At the r2SCAN level, Ba9Sc2Hf6O23F2 (I4/mmm) shows a theoretical E_gap of 4.10 eV.
At the r2SCAN+rVV10 level, orthorhombic SiSe2 (silicon diselenide) (No. 43) shows a theoretical E_gap of 2.55 eV. Experimentally, SiSe2 (phase not stated) has a band gap of 2.4 eV.